Computed values

HfO2 in the tetragonal P42/nmc structure with Mg replacing 3.12% of the cations, charge-balanced by vacancies on 1.56% of the O sites, coherent with the (001) plane of the polar phase at -3% biaxial strain, in its own most stable orientation, one SQS supercell (Hf31MgO63)
functional: r²SCAN+rVV10
remark: the tetragonal cell is distorted, and is tetragonal only on average
effective coordination number of magnesium: 5.8
mean bond distance of Mg to its bonded neighbours: 2.106 Å
effective coordination number of hafnium: 6.7
mean bond distance of Hf to its bonded neighbours: 2.117 Å
effective coordination number of oxygen: 3.4
mean bond distance of O to its bonded neighbours: 2.117 Å

polar orthorhombic (Pca21) Hf0.5Zr0.5O2 with Mg on 3.12% of the cation sites and compensating vacancies on 1.56% of the O sites, (111) film, -3% epitaxial strain, one Zr16Hf15MgO63 SQS supercell
functional: r²SCAN+rVV10
effective coordination number of magnesium: 5.5
mean bond distance of Mg to its bonded neighbours: 2.067 Å
effective coordination number of hafnium: 6.7
mean bond distance of Hf to its bonded neighbours: 2.106 Å
effective coordination number of zirconium: 6.7
mean bond distance of Zr to its bonded neighbours: 2.122 Å